Computed values

[DFT (PBEsol)] Pb6SeS2Te3 (Cm) (remark: doubtful): hole mass (harmonic mean over directions) = 0.157 m_e
[DFT (PBE)] beta-quartz beryllium difluoride, (10-11) slab, 13.3 Å thick (remark: doubtful: it includes the strain energy of another functional's geometry): surface energy = 0.6 J/m²
[DFT (PBE)] HfZrN2 (P4/mmm), (110) surface, 4.5 Å film: work function = 2.6 eV
[DFT (r2SCAN)] Cs2MnH3F3 (Fmm2) (remark: doubtful: it includes the strain energy of another functional's geometry): energy of mixing from Cs2MnF6 and Cs2MnH6 in the Fm-3m structure = -15.27 meV/atom
[DFT (PBEsol)] AlIn4P3As2 (R3m, no. 160), (11-20) slab, 4.2 Å thick: ionization potential = 5.4 eV
[DFT (PBEsol)] MgHgTe2 (R3m, no. 160), (11-20) slab, 9.2 Å thick: electron affinity = 4.1 eV
[DFT (PBE)] ε-trinickel nitride, (11-20) slab, 6.9 Å thick: surface energy = 1.7 J/m²
[rVV10+SOC] PtTiSe2Te2 (P3m1, no. 156) (remark: doubtful: it includes the strain energy of another functional's geometry): energy of formation = -0.5 eV per atom